Computed values

Calculations on rhombohedral ScGaO3 (R32) ((0001) in-plane biaxial strain of -1.2%) with GGA-PBE yield a calculated bandgap energy of 3.85 eV.

In the lab, unstrained AlN (zinc blende, F-43m) shows an electronic permittivity of 4.2. With GGA-PBEsol, we obtain for AlN (F-43m) (+1.6% biaxial strain in the (001) plane, other dimensions held) a lowest Γ-point phonon frequency excluding acoustic modes (imaginary reported as negative) of 617.5 cm⁻¹ and an average ε∞ of 4.703.

With GGA-PBEsol, we obtain for NaMgAs (P4/nmm) (-2.25% biaxial strain in the (001) plane, other dimensions held) (remark: doubtful) a static k value of 15.3.

With PET-OMat-S (machine-learned potential), we obtain for rhombohedral LiAgSbNi3O8 (R3m) a C44 of 33.86 GPa.

With GGA-PBE, we obtain for rhombohedral B4NPSb2 (R3m) a volume of 14.0 Å³/atom.

With r²SCAN, we obtain for orthorhombic RbScOSe (Pmm2) a volume of 26.8 Å³/atom.

Calculations on hexagonal PbSnSSe (P-6m2) (under 2 GPa pressure) with rev-vdW-DF2 yield a volume of 32.0 Å³/atom.

With GGA-PBE, we obtain for orthorhombic CuGe3Te4 (Cmmm) (+1.6% axial strain in the [001] direction) a calculated bandgap energy of 0.00 eV.

Calculations on trigonal CdZn5S6 (P3m1) (under 1 GPa pressure) with PET-OMAD-S (machine-learned potential) yield a volume of 19.8 Å³/atom.

With rev-vdW-DF2, we obtain for tetragonal BaSr2Nb3O9 (P4/mmm) (remark: doubtful) a mean density of states in a window of roughly ±0.4 eV centred on EF of 0.245 states/eV per atom.

Calculations on monoclinic BiSbTe3 (P2/m) (+3% axial strain in the [010] direction) with PBE+D3(BJ) yield a volume of 33.2 Å³/atom.

Calculations on a sheet of Bi2Te3 with HSE06+D4 yield a calculated bandgap energy of 1.43 eV.

Calculations on orthorhombic KBa2Fe3O6 (Fmmm) with PBE+U yield a lattice parameter a of 8.923 Å, a length of lattice vector b of 11.59 Å and a unit cell dimension c of 15.42 Å.

With GGA-PBEsol, we obtain for trigonal GaAl2As3 (P3m1) (+2.4% equibiaxial strain in (0001), other strain components zero) a lowest Γ-point phonon frequency excluding acoustic modes (imaginary reported as negative) of 59.79 cm⁻¹.

With GGA-PBEsol, we obtain for a sheet of Hf2Te3S3 (+3% biaxial strain in its plane) an average nearest-neighbor distance of 2.537 Å, a thickness t measured between outermost atomic centres of 6.317 Å, a shortest bond length from S to its first coordination sphere of 2.091 Å and a largest S–ligand distance in the first coordination shell of 2.567 Å.

In experiments on Ge (diamond, Fd-3m), the highest zone-centre phonon is 300.7 cm⁻¹ (single crystal, 298 K, Raman scattering). Calculations on 4H-Ge (P63/mmc) with GGA-PBEsol (remark: without LO-TO splitting) yield a maximum zone-center phonon frequency (no LO-TO splitting) of 286 cm⁻¹.

Calculations on cubic Co3Au (Pm-3m) (uniaxial [111] strain of +4.5%, laterally clamped) with optB88-vdW yield a total magnetic moment per atom of 1.27 μ_B/atom.

With PET-MAD-S 1.6 (machine-learned potential), we obtain for Al3As2Sb (I-4m2) (on the lattice of Ga3As2Sb) a C44 of 46.92 GPa, a Poisson's ratio (Voigt–Reuss–Hill average) of 0.266, a longitudinal acoustic velocity (polycrystalline average) of 5.300 km s⁻¹, a transverse elastic wave velocity in the polycrystal of 2.992 km s⁻¹ and a θD from elastic constants of 339.9 K.

With Stillinger-Weber (force field), we obtain for a sheet of Mo2SSe3 (-1.5% biaxial strain in its plane) a strain energy Es of 5.881 meV atom⁻¹ and an average in-plane stress σ2D (+ tensile, − compressive) of -2.111 N/m.

Measurements on Li (Im-3m) find a shear modulus of 4.2 GPa (β (bcc, A2)), a Young's modulus of 11.5 GPa (bcc), a C11 of 13.4 GPa (single crystal, 298 K) and a C12 of 11.4 GPa (single crystal, 298 K, adiabatic). With optB88-vdW, we obtain for Li (Im-3m) a mean density of states in a window of roughly ±0.2 eV centred on EF of 0.463 states/eV per atom, an average Fermi velocity of 8.693 10⁵ m/s, a G_Hill of 5.18 GPa, an E_VRH of 13.82 GPa, a C11 of 15.59 GPa and a C12 of 12.96 GPa.

With GGA-PBEsol, we obtain for HfCrN2 (P-6m2) (on the lattice of HfTiN2) an average nearest-neighbor distance of 2.161 Å and an average nearest-neighbor distance at the 6-coordinate Cr site of 2.138 Å.

Measurements on ScAlO3 (perovskite, Pnma) find a density of 4.28 g/cm³. Calculations on monoclinic ScAlO3 (Cm) with GGA-PBE yield a lattice parameter a of 12.65 Å, a length of lattice vector b of 3.140 Å, a unit cell dimension c of 5.963 Å, a ρ of 3.473 g/cm³, an average nearest-neighbor distance of 1.879 Å and an interaxial angle β in the conventional cell of 104.5 degrees.

With RPBE, we obtain for trigonal HfZrWN3 (P3m1) a volume of 11.4 Å³/atom.

Calculations on hexagonal ZnC12 (P6/mmm) (fixed LiC12 cell) with rev-vdW-DF2 yield an average nearest-neighbor distance of 1.504 Å and an average nearest-neighbor distance at the 12-coordinate Zn site of 2.486 Å.

Calculations on trigonal ordered Sn0.2Si0.8C (P3m1) (+2% axial strain in the [0001] direction) with MACE-MPA-0 (machine-learned potential) yield a strain energy Es of 5.852 meV atom⁻¹ and a uniaxial stress (+ tensile, − compressive) of 7.899 GPa.

With MACE-MPA-0 (machine-learned potential), we obtain for rhombohedral HfTa2MoC4 (R3m) (+3% axial strain in the [1-100] direction) a volume of 11.4 Å³/atom.

With MACE-MPA-0 (machine-learned potential), we obtain for orthorhombic Ga3PAsBi (Imm2) a G_Hill of 25.74 GPa and an E_VRH of 66.96 GPa.

With PBE+D3(BJ), we obtain for In2SeS (P-6m2) (+1% biaxial strain in the (0001) plane) a volume of 28.0 Å³/atom.

Calculations on cubic BaB6 (Pm-3m) (+3% equibiaxial strain in (111), other strain components zero) with AM05 yield a strain energy Es of 20.91 meV atom⁻¹ and a direction-averaged in-plane stress σip (positive for tension) of 9.692 GPa.

Calculations on tetragonal CdMnSe2 (I-42d) with SevenNet-0 (machine-learned potential) yield a lowest Γ-point phonon frequency excluding acoustic modes (imaginary reported as negative) of 49.74 cm⁻¹.

Calculations on TiGeSi2N4O2 (P1) (+1.2% uniaxial strain along [010]) with GGA-PBEsol yield a largest O–ligand distance in the first coordination shell of 1.801 Å and an average Poisson strain of -0.378 %.

With EAM (force field), we obtain for AuAg (P4/mmm) a lowest Γ-point phonon frequency excluding acoustic modes (imaginary reported as negative) of 98.08 cm⁻¹.